DFT results

WC gives rock-salt potassium bromide (Fm$\bar{3}$m, no. 225) a conduction-band effective mass of 0.38 m_0. In the lab, it shows an electron mass of 0.7 m_e (polaron, cyclotron resonance).